am-InGaZnO₄, O atom (neighbours Zn at 1.85 Å (which has 3 O), Ga at 1.92 Å (4 O), Zn at 2.14 Å (4 O), In at 2.41 Å (6 O); 1.92 Å from the defect) at an O vacancy (charge +2; the missing O was bonded to 1 Ga and 2 Zn; nearest metals Zn at 2.0 Å, Zn at 2.0 Å, Ga at 2.6 Å, Ga at 2.9 Å and In at 3.7 Å), spectrum broadened by 1 eV, photon energies calibrated using the experimental ZnO peak / r²SCAN with a full core hole (remark: not checked against measurements; a learned potential made the glass; includes a lasting rearrangement of the glass) / peak absorption cross section at the oxygen K edge (1st peak out of 3) 1.21 Mb / peak absorption cross section at the oxygen K edge (2nd peak out of 3) 0.72 Mb / peak absorption cross section σ_peak at the oxygen K edge (3rd peak out of 3) 0.65 Mb